Computed values

Within DFT-HSE06, TiNi2 (#194) is found to have a density of states within about 0.4 eV of the Fermi level of 0.802 states/eV per atom.